r2SCAN+rVV10 run on Cr(110)/rutile-type TiO2(101) stack (remark: this method failed a lab check: a work of adhesion's change between two substrates) finished: work of separation = 2.36 J m-2, W_ad (capped at 2γ_metal) = 2.36 J m-2, Young's contact angle = 104 degrees